C2 Cs1 O2 [C2/m], uniaxial strain ε = -2.4% along [010] / DFT (r2SCAN) (remark: without LO-TO splitting) / highest Γ-point phonon frequency: 1791 1/cm
Hf1 N2 Sc1 [R-3m] / hybrid DFT (HSE06) (remark: without LO-TO splitting) / highest Γ-point phonon frequency: 600 1/cm
Co1 Ge2 [Cmce], (100) in-plane biaxial strain of +3% / hybrid DFT (HSE06) (remark: without LO-TO splitting) / highest Γ-point phonon frequency: 283 1/cm
Ba1 Cd2 Mg1 Pd2 [P-3m1], fixed BaMgPd2Zn2 cell / hybrid DFT (HSE06) (remark: without LO-TO splitting) / highest Γ-point phonon frequency: 242 1/cm